First-principles data

According to r2SCAN meta-GGA, CdBr3 in C2, monoclinic (remark: doubtful: it relaxed to a cell whose proportions differ from the given one's by over 8%; without LO-TO splitting) has a highest Γ-point phonon frequency of 194 1/cm. According to DFT (PBEsol), α-hafnium (+1% biaxial strain in the (10-10) plane) (remark: without LO-TO splitting) has a highest Γ-point phonon frequency of 96 1/cm.